DFT results

With HSE06 hybrid DFT, we obtain for strontium indium tin oxide (SrIn$_2$SnO$_6$) [R$\bar{3}$] (-0.5% (0001) biaxial strain) a strain perpendicular to the (0001) plane of 0.323 %.
Calculations on intermetallic Cu$_2$Al$_5$ [R$\bar{3}$m] (-0.8% (0001) biaxial strain) with r2SCAN meta-GGA yield a strain perpendicular to the (0001) plane of 0.479 %.
Calculations on titanium copper boride (TiCuB) [P$\bar{3}$m1] (+3% (0001) biaxial strain) with r2SCAN meta-GGA yield a strain perpendicular to the (0001) plane of -2.401 %.
With DFT (PBEsol), we obtain for palladium monosulfide [P6$_3$/mmc] (-2% (0001) biaxial strain) a strain perpendicular to the (0001) plane of 2.427 %.
With r2SCAN+D3(BJ), we obtain for TiHf$_3$S$_4$Se$_4$ [P$\bar{3}$m1] (+0.5% (0001) biaxial strain) a strain perpendicular to the (0001) plane of -0.230 %.
With r2SCAN meta-GGA, we obtain for PdCaPO$_6$ [P312] (-1.2% (0001) biaxial strain) a strain perpendicular to the (0001) plane of 1.208 %.
With r2SCAN meta-GGA, we obtain for LaYSn2Sb2O12 [P31m] (+1.5% biaxial strain in the (0001) plane) a strain perpendicular to the (0001) plane of -1.765 %.
With r2SCAN meta-GGA, we obtain for In7GaP5Sb3 [R3m] (+1.5% biaxial strain in the (0001) plane) a strain perpendicular to the (0001) plane of -0.810 %.
Calculations on Nb$_2$CSe$_2$ [R$\bar{3}$m] (+2% (0001) biaxial strain) with r2SCAN+D3(BJ) yield a strain perpendicular to the (0001) plane of -1.419 %.
Calculations on GaBN$_2$ [P3m1] (+2% (0001) biaxial strain) with DFT (PBEsol) yield a strain perpendicular to the (0001) plane of -0.623 %.
With r2SCAN meta-GGA, we obtain for vanadium chromium germanide (V$_3$Cr$_3$Ge$_2$) [R32] (+1.6% (0001) biaxial strain) a strain perpendicular to the (0001) plane of -1.239 %.
Calculations on lead strontium telluride (Pb$_4$SrTe$_5$) [R$\bar{3}$m] (-0.8% (0001) biaxial strain) with r2SCAN meta-GGA yield a strain perpendicular to the (0001) plane of 0.809 %.
With DFT (PBEsol), we obtain for Mn2Ga3 [P-3m1] (-3.6% biaxial strain in the (0001) plane) a strain perpendicular to the (0001) plane of 1.418 %.
Calculations on intermetallic La$_{12}$PdAuIn$_4$ [P$\bar{6}$2m] (-2.25% (0001) biaxial strain) with r2SCAN meta-GGA yield a strain perpendicular to the (0001) plane of 3.678 %.
Calculations on Al5PSb4 [R3m] (+1% biaxial strain in the (0001) plane) with HSE06 hybrid DFT yield a strain perpendicular to the (0001) plane of -0.508 %.
Calculations on In$_2$SeS [P$\bar{6}$m2] (+2% (0001) biaxial strain) with r2SCAN+D3(BJ) yield a strain perpendicular to the (0001) plane of -1.467 %.